{"formula": "ordered Cs0.5Na0.5CdSb", "sg": "P-3m1, #164", "xc": "SevenNet-l3i5 (machine-learned potential)", "lowest optical phonon at the zone centre (negative if imaginary) [cm⁻¹]": 36.18}
{"formula": "BeSe2", "sg": "Pa-3, #205", "xc": "N12", "lowest optical phonon at the zone centre (negative if imaginary) [cm⁻¹]": 122.3, "birefringence (extraordinary less ordinary index)": 0.000}
{"formula": "Mg2NiPd", "sg": "Fm-3m, #225", "xc": "optPBE-vdW", "lowest optical phonon at the zone centre (negative if imaginary) [cm⁻¹]": 121.5}
{"formula": "CaZn2SiAs", "sg": "I4mm", "xc": "PBEsol", "lowest optical phonon at the zone centre (negative if imaginary) [cm⁻¹]": 63.71}
{"formula": "SrMoF6", "sg": "P312, #149", "case": "+1.6% biaxial strain in the (11-20) plane, other dimensions held", "xc": "HSE06", "remark": "doubtful: the cells may differ in a second way, such as a distortion that only some of them made, so their differences needn't come from the stated change", "lowest optical phonon at the zone centre (negative if imaginary) [cm⁻¹]": 65.80}
{"formula": "CoNiCuAl2", "sg": "P3m1, #156", "case": "+3% shear strain between [0001] and [1-100]", "xc": "r2SCAN", "lowest optical phonon at the zone centre (negative if imaginary) [cm⁻¹]": 141.3}
{"formula": "AgScMnCl6", "sg": "P312", "case": "on the lattice of KScMnCl6", "xc": "r2SCAN", "lowest optical phonon at the zone centre (negative if imaginary) [cm⁻¹]": -45.92}
{"formula": "Cd4ZnS2Te3", "sg": "R3m", "xc": "r2SCAN", "lowest optical phonon at the zone centre (negative if imaginary) [cm⁻¹]": 23.22}